Simulation summary

m-HfO2, Li in an interstitial position, net spin 0 μB at charge +1 and 1 μB at charge 0 / r2SCAN (remark: one charge is never the lowest (negative U); from an extrapolated curve; such barriers missed their lab check, and real ones can be far lower) / classical capture barrier from the configuration-coordinate curves (electron capture at charge +1) 0.16 eV / Marcus capture barrier (electron capture at charge +1) 0.18 eV